{"formula": "amorphous InGaZnO4 quenched at 3 K/ps", "case": "O atom (bonded to 2 In, 1 Ga and 1 Zn; 3.84 Å from the defect) at an O vacancy (charge +2; the missing O was bonded to 2 In and 2 Ga; nearest metals Ga at 2.0 Å, Ga at 2.3 Å, In at 2.5 Å, In at 2.5 Å and Ga at 3.0 Å)", "xc": "LAK on r²SCAN geometries", "remark": "such values missed their lab check; a learned potential made the glass", "¹⁷O NMR quadrupolar coupling parameter C_Q [MHz]": 2.15}